Computed values

| compound | case | method | remark | net Ru atom uptake per ALD cycle at 100 °C [atoms/nm²] | net Ru atom uptake per ALD cycle at 200 °C [atoms/nm²] |
|---|---|---|---|---|---|
| Ru thermal ALD process CpRu(CO)2Et/O2 on Ru(0001) | doses: 10 Pa for 2 s then 100 Pa for 10 s, with 5 s purges | a mean-field microkinetic model on r2SCAN+rVV10//rev-vdW-DF2 (worse than guessing on published processes) | this model missed its lab check; the model has no sink for the precursor's carbon, so any that stays limits growth; no growth of Ru, with solid C favoured; that may be false, as this functional puts deposition too far uphill | 0.00 | 0.00 |